DFT results

crystal	space group	method	result
Sr2Mg4AlSn3	P-4m2, tetragonal	r2SCAN meta-GGA	unscreened plasma energy of free electrons 3.85 eV; least unscreened plasma energy over polarisations 0.81 eV; lowest plasmon 11.67 eV; sunlight absorbed by an opaque piece 49 %; daylight through a 10 nm film 22 %; width of hyperbolic range 0.66 eV
Zr4PdGa	I422	r2SCAN meta-GGA	mean Bader basin volume (Zr) 19.3 Å³; mean Bader basin volume (Pd) 22.9 Å³; mean Bader basin volume (Ga) 21.2 Å³
Ca3Th2UN6	C2/m	r2SCAN meta-GGA	states at the Fermi level 0.33 per eV per atom
LiLuW2O8	P2/c, monoclinic	r2SCAN meta-GGA	elastic constant (C44) 34.6 GPa; elastic constant (C55) 50.1 GPa; elastic constant (C66) 61.6 GPa; elastic constant (C15) -10.5 GPa; elastic constant (C25) 25.7 GPa; elastic constant (C35) -4.0 GPa
Mg3Ir4Si	I4/mmm	r2SCAN meta-GGA	bulk modulus 191 GPa
Sc5ZnIn3	P6_3/mcm, hexagonal	r2SCAN meta-GGA	colour CIELAB (L*) 74; colour CIELAB (a*) 3; colour CIELAB (b*) 9; colour CIELAB (C*) 9
Y3GeO2	Immm	r2SCAN meta-GGA	interband ε2 (3 eV) 7.1; interband ε2 (5 eV) 4.6
C17H14ClNO5	P-1, triclinic	r²SCAN+rVV10 shifted to the HSE06 gap	onset of direct absorption at 1 per μm 3.27 eV; theoretical onset above band gap 0.05 eV; onset of direct absorption at 10 per μm 4.57 eV; direct absorption at 589 nm 0.00 per μm; efficiency of an ideal solar cell 0.5 μm thick by direct absorption 1.4 %
Au3Zn2Sn2	C2/m, monoclinic	r2SCAN meta-GGA	absorption of a small sphere in water (400 to 700 nm) 13 μm²/μm³; absorption of a small sphere in water (700 to 1350 nm) 2.4 μm²/μm³
Ca2Au4SnGe3	P-4m2, tetragonal	r2SCAN meta-GGA	field gradient Vzz (Ca) 0.82 ×10²¹ V/m²; field gradient's asymmetry (Ca) 0.15; quadrupole coupling size (Ca) 0.813 MHz; highest NQR line (Ca) 0.174 MHz; field gradient Vzz (Sn) -10.3 ×10²¹ V/m²; field gradient's asymmetry (Sn) 0.00
C2H3N	P21/c	r²SCAN+rVV10	nearest neighbours (C–H) 1.09 Å; nearest neighbours (C–N) 1.16 Å
Na3CuH4	Pmn2_1, orthorhombic	r2SCAN meta-GGA	volume 13.5 Å³ per atom